Calculated properties

Q: What does r²SCAN give for trigonal Al3PAs2 (P3m1, trigonal) (under 1.5 GPa pressure) (remark: without LO-TO splitting)?
A: The maximum zone-center phonon frequency (no LO-TO splitting) is 444 cm-1.

Task: estimate the SevenNet-l3i5 (machine-learned potential) result for rhombohedral Pd3Mg2Si (R-3m, rhombohedral).
Answer: Hill shear modulus 43.54 GPa, Young's modulus (Voigt–Reuss–Hill average) 116.4 GPa, elastic stiffness c11 176.0 GPa, elastic stiffness c12 78.16 GPa, elastic stiffness c13 83.78 GPa and elastic stiffness c33 234.3 GPa

Task: estimate the PBEsol result for SrRu3Ga2 (P6/mmm).
Answer: bulk modulus B 144 GPa

Q: What does PBEsol give for monoclinic CsGeFBr2 (P2_1/m, monoclinic) (remark: doubtful)?
A: The electron effective mass m* is 0.55 m_0.